| crystal | symmetry | case | theory | remark | energy of formation [eV] |
|---|---|---|---|---|---|
| Zn3GaAlN4 | Cc | neutral N-site vacancy (V(N)) (site 1 of 4), 36-atom supercell, elemental reference states | HSE06 hybrid DFT | doubtful: it includes the strain energy of another functional's geometry | 2.57 |
| Mg3Y3CuSi2 | P-62m | neutral Cu-on-Y antisite, 27-atom cell, from the pure elements | OFR2 | doubtful: it includes the strain energy of another functional's geometry | 2.86 |
| Hf4ZrSTe9 | - | neutral Te vacancy (site 4 of 9) in a sheet, 30-atom cell, from the pure elements | DFT (PBEsol) | - | 2.54 |
| Ca2Au8Sn | P-1 | neutral Ca-site vacancy (V(Ca)), 33-atom supercell, elemental reference states | HSE06 hybrid DFT | doubtful: it includes the strain energy of another functional's geometry | 2.83 |
| ordered Hf0.5Ti0.5NiGe2 | P4mm | neutral Ti self-interstitial (Ti(i)), 32-atom supercell, elemental reference states | MACE-MPA-0 (machine-learned potential) | - | 1.01 |
| TiCu5In2 | P4/mmm | neutral Cu-site vacancy (V(Cu)) (8-fold site), 32-atom supercell, elemental reference states | r2SCAN meta-GGA | - | 0.40 |
| TiPt3Se8 | P-3m1 | neutral antisite Ti on the Pt sublattice (Ti(Pt)) (site 1 of 2), 36-atom supercell, elemental reference states | PET-MAD-S 1.6 (machine-learned potential) | doubtful: it includes the strain energy of another functional's geometry | -1.65 |
| Ga3Al4As2Sb5 | P1 | neutral antisite Sb on the As sublattice (Sb(As)) (site 2 of 2), 28-atom supercell, elemental reference states | SevenNet-0 (machine-learned potential) | - | 0.50 |
| VCuAl | I4mm | neutral vanadium-site vacancy (v(V)), 27-atom supercell, elemental reference states | r2SCAN meta-GGA | - | 1.85 |
| AuHf | P4/nmm | neutral O at an interstitial site (O(i)), 32-atom supercell, elemental reference states | DFT (PBEsol) | - | -4.90 |
| IrPt | P4/nmm | neutral Ir-site vacancy (V(Ir)), Pt-rich case, periodic cell with 32 atoms | PET-OMat-S (machine-learned potential) | - | 1.09 |
| Sb2SeTe2 | P-1 | neutral Sb-site vacancy (V(Sb)) (next to 1 Se and 5 Te), 30-atom supercell, elemental reference states | DFT (PBEsol) | doubtful: it includes the strain energy of another functional's geometry | 1.82 |